Formula & Symmetry & Method & D(E) averaged from about 0.2 eV below to about 0.2 eV above EF [states/eV per atom] & Spin polarisation near the Fermi level [%] & Maximum site-projected spin moment [Bohr magnetons] \\
\hline
TiFe3N & Pm-3m & WC & 0.765 & 32.88 & 0.567 \\